DFT results

* tetragonal ScHf₃Ni₁₂ intermetallic (No. 123): r2SCAN avg. Bader charge (Sc) 1.51 e, avg. Bader charge (Hf) 1.59 e, avg. Bader charge (Ni) -0.52 e
* tetragonal CsK₂Ga₉ intermetallic (No. 119): r2SCAN avg. Bader charge (Cs) 0.63 e, avg. Bader charge (K) 0.78 e, avg. Bader charge (Ga) -0.24 e
* monoclinic cesium thallium selenide CsTl₃Se₂ (No. 12): r2SCAN+rVV10 avg. Bader charge (Cs) 0.77 e, avg. Bader charge (Tl) 0.39 e, avg. Bader charge (Se) -0.96 e
* orthorhombic yttrium magnesium chromium sulfide YMgCrS₄ (No. 74): r2SCAN avg. Bader charge (Y) 2.03 e, avg. Bader charge (Mg) 1.69 e, avg. Bader charge (Cr) 1.45 e, avg. Bader charge (S) -1.29 e
* cubic Ir₄SnBi₁₂ intermetallic (No. 204): r2SCAN+rVV10 avg. Bader charge (Ir) -0.80 e, avg. Bader charge (Sn) 0.22 e, avg. Bader charge (Bi) 0.25 e
* tetragonal MgRh₁₄Cu intermetallic (No. 123): r2SCAN avg. Bader charge (Mg) 1.61 e, avg. Bader charge (Rh) -0.13 e, avg. Bader charge (Cu) 0.25 e
* tetragonal C₉H₈N₂S (No. 78): r2SCAN+rVV10 avg. Bader charge (C) 0.12 e, avg. Bader charge (H) 0.17 e, avg. Bader charge (N) -1.31 e, avg. Bader charge (S) 0.21 e
* Ba6Y2Ga4O15 (P2/c): r2SCAN avg. Bader charge (Ba) 1.57 e, avg. Bader charge (Y) 2.21 e, avg. Bader charge (Ga) 1.85 e, avg. Bader charge (O) -1.42 e